We ran HISS on an unsaturated bond on a Si atom bonded to three other Si atoms, close to the interface of HfO2 on Si(001) (0.7 Å into the Si from interface 2, the lower (001) face of Si against HfO2, total charge 0, reaction: Si• + HF → Si-F + H) (remark: one path at one site in one model; a carrier stays in the bands, so the reacting atoms have another charge; not checked against measurements) and found that its reaction energy from separated reactants to separated products is -0.26 eV.
When W on Al's site in wurtzite AlN (space group P63mc) (charge 0, spin 3/2, about Cs symmetry, nucleus: Al with 4 N at 1.88 to 1.90 Å, 3.2 Å from the atom with the most spin) is calculated with r²SCAN on HSE06 geometries (remark: the ground state is unsure), the quadrupole coupling eQVzz/h of ²⁷Al is -0.90 MHz and the net spin on the atom (in its Voronoi cell) is 0.010 electrons.
When Sn-doped GaN (P63mc, 6.25% of N sites substituted, 2.7×10²¹ cm⁻³) (periodic array of neutral dopants, at the undoped r2SCAN lattice, no spin-orbit coupling) is calculated with HSE06 on r²SCAN geometries (remark: not checked against measurements), the shift on doping of the lowest level into which the valence band edge splits (majority spin) is -0.692 eV, the spectral weight of the lowest level into which the valence band edge splits (majority spin) is 8 %, the shift on doping of the second-lowest level into which the valence band edge splits (majority spin) is -0.152 eV, the spectral weight of the second-lowest level into which the valence band edge splits (majority spin) is 64 %, the shift on doping of the third-lowest level into which the valence band edge splits (majority spin) is 2.961 eV and the spectral weight of the third-lowest level into which the valence band edge splits (majority spin) is 13 %.
When an O atom (neighbours Zn at 1.95 Å (which has 4 O), Zn at 2.03 Å (5 O), Zn at 2.11 Å (4 O), In at 2.19 Å (5 O); 1.75 Å from the defect) at an O vacancy (charge +2; the missing O was bonded to 1 In and 2 Zn; nearest metals Zn at 2.2 Å, In at 2.2 Å, Zn at 2.2 Å, Zn at 2.5 Å and Zn at 2.8 Å) in amorphous In-Zn oxide (In:Zn = 1:3) is calculated with r²SCAN (remark: such values missed their lab check; a learned potential made the glass; the sign means little, as η is near 1), the quadrupole coupling C_Q of ¹⁷O is 2.87 MHz and the field-gradient asymmetry η is 0.97.
When the band of the antisymmetric C-H stretch of CH3 bonded to C (mixed with the antisymmetric C-H stretch of CH2 bonded to C and Zn; 3 modes per cell) at the reacting site before the step O-H* + O-ZnEt* → (O)2Zn* + C2H6 (earlier: ZnEt2 binds at O-H and loses Et as C2H6) on amorphous InGaZnO4 with 6.9 OH/nm² (1.2 nm² cell) is calculated with GGA-PBEsol (remark: not checked against measurements; one small patch, and a learned potential made the glass; rough, from few k-points), the infrared intensity (per cell, summed over both in-plane directions) is 28 km/mol.
We ran RPBE//rev-vdW-DF2 on Rh(CH2CHCH2)(CO)2* → Rh(CH2CHCH2)(CO)* + CO* on Rh(211) precovered with 7.5 O atoms/nm² (1.07 nm² cell) (remark: the layer rearranges into a higher form than its reference, and a lower one may exist) and found that its activation barrier from the adsorbed reactant is 0.23 eV and its energy of the transition state relative to the gas-phase reactant is 0.03 eV.
We ran DLPNO-CCSD(T)/CBS//B3LYP-D4 plus ωB97M-V/SMD solvation on water attack on the SiN_x model cluster SiF3-NHSiH3 in the aqueous phase with rupture of the Si–N bond (no further explicit waters, etchant at 1 mol/L, associative path) (remark: this method missed its lab check) and found that its Gibbs energy of the reactant complex relative to the separated reactants (25 °C) is 18.0 kJ/mol, its Gibbs energy of the first transition state relative to the separated reactants (Si-O forms and H transfer, 25 °C) is 116.0 kJ/mol, its Gibbs energy of the intermediate relative to the separated reactants (adduct, 25 °C) is -18.7 kJ/mol, its Gibbs energy of the second transition state relative to the separated reactants (Si-N breaks, 25 °C) is -3.5 kJ/mol and its Gibbs energy of the product complex relative to the separated reactants (25 °C) is -12.7 kJ/mol.
We ran r²SCAN on a Zn atom (bonded to 4 O; 3.71 Å from the defect) at an O vacancy holding one H (charge -1; as H on metal; the missing O was bonded to 1 In and 2 Zn; nearest metals Zn at 1.8 Å, In at 2.4 Å, Zn at 2.4 Å, In at 3.4 Å and Zn at 3.7 Å) in amorphous oxide of In and Zn in the atomic ratio 1:1 (remark: such values missed their lab check; a learned potential made the glass; it may ionize in a larger cell; metals trap two of the electrons, and in HSE06 such forms are almost never as stable as charge +1) and found that its quadrupole coupling C_Q of ⁶⁷Zn is 16.4 MHz and its field-gradient asymmetry η is 0.39.